the gas-phase dissociation SnMe3(acac)⁺ → SnMe3 + acac⁺ (rearranged), acac: acetylacetonato
functional: ωB97M-V//ωB97X-D3(BJ)
remark: not checked against measurements
D(0 K): 4.08 eV

bixbyite indium(III) oxide in Ia-3, cubic, Zn interstitial, charge +2, no free-carrier scattering, 1e20 defects/cm³
functional: PBEsol (partly with r2SCAN force constants) + T-matrix and Boltzmann transport
remark: the same calculation in r2SCAN missed its lab check on dopants that give free carriers; the defect's scattering is probably a little low
average rate of phonon scattering by defects at 0.5 THz from bond-stiffness changes alone: 0.18 ns⁻¹
average rate of phonon scattering by defects at 1 THz from bond-stiffness changes alone: 3.7 ns⁻¹
average rate of phonon scattering by defects at 1.5 THz from bond-stiffness changes alone: 30 ns⁻¹
average rate of phonon scattering by defects at 2 THz from bond-stiffness changes alone: 100 ns⁻¹
average rate of phonon scattering by defects at 3 THz from bond-stiffness changes alone: 120 ns⁻¹
average rate of phonon scattering by defects at 4 THz from bond-stiffness changes alone: 110 ns⁻¹

O2 adsorbed on Al/Rh-terminated RhAl(110)
functional: detailed balance with unit sticking on rev-vdW-DF2
remark: this method missed its lab check on binding energies; some starts fell apart, so it may be short-lived
log10 k_des(200 °C) in s⁻¹: 0.8
log10 k_des(300 °C) in s⁻¹: 3.5
log10 k_des(400 °C) in s⁻¹: 5.4

low quartz (silica), Si monovacancy next to an O monovacancy, net spin 0 μB at charge +2 and 1 μB at charge +1, in a metastable form at charge +1
functional: HISS
remark: one charge is never the lowest (negative U); such values missed their lab check
emission linewidth at 0 K for electron capture by the +2 charge state: 0.78 eV
emission FWHM at 0 K for hole capture in charge state +1: 0.74 eV

InGaZnO4 in the amorphous phase, O atom (bonded to 3 In; 3.66 Å from the defect) at an O vacancy holding one H (charge +1; as H on metal; the missing O was bonded to 2 In and 1 Ga; nearest metals Ga at 1.9 Å, In at 2.1 Å, In at 2.7 Å, In at 3.5 Å and In at 3.6 Å)
functional: r2SCAN meta-GGA
remark: not checked against measurements; a learned potential made the glass; without the cell's charged background, about 0.2 eV higher per unit of positive charge; with the core hole its sign may differ
initial-state O 1s binding energy relative to the average for oxygen in the defect-free film: -0.37 eV
defect-induced initial-state shift in the O 1s binding energy of the same atom: 0.05 eV

pseudomorphic Co on Pd(110)
functional: r2SCAN+rVV10
remark: this method missed its lab check on wetting; the slab's magnetism may be an artefact
energy change per atom on swapping the first monolayer with the substrate's outermost layer: -0.09 eV

clean Ru(0001) surface, C atom (bonded to 2 O and C) of intact adsorbed EtCOOH, coverage 0.99 per nm²
functional: PBEsol ΔSCF on r2SCAN+rVV10 geometries
remark: not checked against measurements
C 1s binding energy plus adsorbate-free surface work function, minus the 1s binding energy of C bonded to 2 O and C in gaseous propionic acid: -2.26 eV

clean Pt(111) surface, one impact of a neutral 4 eV Xe atom, incident at 45° from the normal, on a line that passes 1.37 Å from Pt at the top and 0.74 Å from Pt at the top, slab at 0 K, depths below the host's highest atom, negative above it
functional: r2SCAN molecular dynamics
remark: one trajectory, not a mean
distance of the incident particle from the nearest target atom 142.3 fs into the simulation: 2.27 angstrom
distance of the incident particle from the nearest target atom 172.3 fs into the simulation: 2.56 angstrom
distance of the incident particle from the nearest target atom 244.3 fs into the simulation: 3.30 angstrom
distance of the incident particle from the nearest target atom 280.3 fs into the simulation: 3.52 angstrom
distance of the incident particle from the nearest target atom 316.3 fs into the simulation: 3.87 angstrom
distance of the incident particle from the nearest target atom 388.3 fs into the simulation: 4.78 angstrom

gaseous Mo(NtBu)H2, name: (tert-butylimido)dihydridomolybdenum
functional: ωB97X-D3(BJ)
Mo-N internuclear distance: 1.685 angstrom
molybdenum–hydrogen distance (centre to ligand): 1.767 angstrom
θ(H–Mo–H): 135 deg
minimum H-Mo-N angle: 112 deg
maximum H–Mo–N valence angle: 113 deg

gas-phase reaction Ru(iPr-amd)2(CO)2 → Ru(iPr-amd)2(CO) + CO, iPr-amd: N,N'-diisopropylacetamidinato
functional: a collision-limit estimate on ωB97M-V//PBE0-D3(BJ)
remark: not checked against measurements
log10 of an upper bound on the high-pressure rate constant in s⁻¹ at 200 °C: -0.6
log10 of an upper bound on the high-pressure rate constant in s⁻¹ at 300 °C: 2.9
log10 of an upper bound on the high-pressure rate constant in s⁻¹ at 400 °C: 5.2

(331) symmetric tilt boundary about the [1-10] axis in rutile-phase SnO2
functional: HSE06 hybrid DFT
remark: from thin grains and few k-points, so it can be tenths of an eV off; the two grains' band edges are offset, which narrows the gap; a lower structure may exist
calculated band gap E_g: 2.35 eV
position of the highest occupied level relative to the bulk valence band edge: 0.31 eV
lowest unoccupied level relative to the bulk CBM: -0.01 eV

missing O atom near the interface of amorphous HfO2 with amorphous InGa3Zn2O8, 5.8 Å into the amorphous HfO2 from interface 1
functional: TASK
remark: one site in one model; shallow levels aren't counted; a lower structure may be missing
stable charge q between the valence and conduction band edges of a-InGa3Zn2O8: 2 e

wurtzite GaN in P63mc, B on Ga's site next to a vacancy of Ga, charge 0, spin 3/2, about C1 symmetry, nucleus: Ga with 4 N at 1.92 to 1.95 Å, 5.44 Å from the atom with the most spin
functional: PBEsol on HSE06 geometries
remark: the isotropic part lacks core polarization
gallium-69 contact hyperfine constant: -28.5 MHz
⁶⁹Ga anisotropic hyperfine parameter b (A∥ = a + 2b): -0.53 MHz

Pca2_1 HfO2 (001) slab in vacuum (6 cation layers), polar axis c, with 4 H2O taken up on each face per 26 Å² cell, faces named by its polarization as cut
functional: one-shot HSE06 on r2SCAN+rVV10 orbitals and geometries
remark: not checked against measurements; the film left that phase as it relaxed, and what it became depends on the search; some molecules are loosely bound and turn easily; sensitive to the arrangement of H; the k-mesh can miss a band edge
IP of the P+ surface: 5.84 eV
ionisation energy I of the surface with negative bound charge: 6.47 eV
P+ surface electron affinity: 0.98 eV
electron affinity of the negative polar surface: 1.60 eV
calculated energy band gap (counting any surface states): 4.87 eV

Si3N4(0001) (β phase, NH2: 6.0 nm⁻², NH: 6.0 nm⁻²), surface N atom (bonded to 2 H and Si, and to Hf of the adsorbate; donating an H bond to N; level with the adsorbate-free surface's top heavy atom; one of 3 alike) beside the adsorbed product of the step N-H* + HfCl4 → N-HfCl3* + HCl, coverage 0.67 per nm²
functional: HSE06 ΔSCF on r2SCAN+rVV10 geometries
remark: its lab check passed, but had no case like this; the product may have lower forms
N 1s binding energy (referenced to the vacuum level of the adsorbate-free surface, calibrated to one measured line): 402.27 eV
N 1s binding energy shift relative to the substrate peak: 1.83 eV

B19 WIr, r2SCAN structure, axes b < a < c
functional: LAK
⟨v_F⟩: 6.80 ×10⁵ m/s